Simulation summary

Compound & Symmetry & System & Theory & Remark & Result \\
\hline
zincblende GeSi & - & tungsten in an interstitial position, ordered structure, neutral charge state & HSE06 & from a small supercell, whose images affect the defect strongly & W–Si distance to the 4 nearest Si neighbors 2.45 Å; force constant k of the W–Si stretch (4 nearest Si atoms) 6.1 eV/Å²; W–Ge distance to the 6 nearest Ge neighbors 2.82 Å; force constant k of the W–Ge stretch (6 nearest Ge atoms) 3.2 eV/Å² \\
SiC & P63mc & Ti on Si's site at the Si core of the basal 30° Shockley partial, 4H polytype, Burgers vector 1/3⟨1-100⟩, line along ⟨11-20⟩, glide plane (0001), core structure: glide set, with its core atoms paired along the line, one defect per 12.3 Å of line & HSE06 on r2SCAN geometries & the same calculation in r2SCAN missed its lab check in Si & E$_{b}$ to the dislocation (E$_{b}$ > 0 attractive), E$_{F}$ − E$_{VBM}$ = 0.72 eV 0.76 eV; E$_{b}$ to the dislocation (E$_{b}$ > 0 attractive), E$_{F}$ − E$_{VBM}$ = 2.96 eV 1.03 eV \\
the gas-phase protolysis Ni(CH2CHCH2)Cp + N2H4 → Ni(NH2NH)Cp + CH3CHCH2 & - & - & PBE0-D3(BJ)//ωB97X-D3(BJ) & the same calculation in ωB97M-V missed its lab check on activation energies & activation enthalpy at 298 K relative to the separated reactants on the singlet surface 58.0 kJ/mol \\
amorphous SiO2 with 4.1 OH per nm² & - & etch step (*O)SiF3 + PF5(g) → *OPF4 + SiF4(g) (PF5 breaking the last Si-O back bond; once the site has reacted with 2 HF), at the Si that starts bonded to F at 1.56, F at 1.57, F at 1.57 and O at 1.60 Å, whose 1.60 Å bond breaks, 1.45 nm² cell & rev-vdW-DF2//r2SCAN+rVV10 & r2SCAN+rVV10 missed its lab check on barriers; one patch of a glass that a learned potential made; one site of one small amorphous model; the surface is metastable, as it has a lower form & activation energy E$_{a}$ with respect to the adsorbed reactant state 1.29 eV; TS energy relative to isolated reactants 0.95 eV; reverse activation energy relative to the adsorbed products 1.07 eV; overall reaction barrier, taken as the greatest climb from any state to a later one on the energy profile including desorption 1.29 eV \\
free-standing HfO$_{2}$ slab (parent phase: tetragonal P42/nmc, orientation: (001), cation layers: 7) & - & clean slab, indexed to a 3.6 × 3.6 × 5.2 Å bulk cell & r2SCAN+rVV10 & not checked against measurements & average nearest-neighbour bond length in cation plane 1 counted inwards from the surface (mean of upper and lower faces) 2.041 Å; average nearest-neighbour bond length in cation plane 2 counted inwards from the surface (mean of upper and lower faces) 2.104 Å; average nearest-neighbour bond length in cation plane 3 counted inwards from the surface (mean of upper and lower faces) 2.127 Å; average nearest-neighbour bond length in cation plane 4 counted inwards from the surface (mean of upper and lower faces) 2.132 Å \\
the gas-phase dissociative electron attachment e⁻ + Si2H5Cl → SiH2ClSiH2 + H⁻ & - & parent molecule: chlorodisilane & CCSD(T)//ωB97X-D3(BJ) & not checked against measurements & reaction threshold energy from thermochemistry at 0 K 3.04 eV \\
gaseous [BCl2(NEtMe)]2 & - & - & PBE0-D3(BJ) & - & central-atom-to-ligand B-Cl distance 1.826 Å; r$_{min}$(B–N), centre to ligand 1.609 Å; longest center-to-ligand B-N distance 1.613 Å; IAO charge on the central B 0.21 e; net atomic charge of the central boron atom by Bader partitioning 2.08 e; interatomic distance between the two central atoms 2.203 Å \\
polar orthorhombic (Pca21) Hf0.5Zr0.5O2 with Ce on 6.25% of the cation sites & - & (111) film at +3% biaxial strain, one quasi-random Hf15Zr15Ce2O64 cell & r2SCAN+rVV10 & - & Q$_{Bader}$(Ce), mean 2.42 e; Q$_{Bader}$(Hf), mean 2.73 e; Q$_{Bader}$(Zr), mean 2.69 e; Q$_{Bader}$(O), mean -1.35 e \\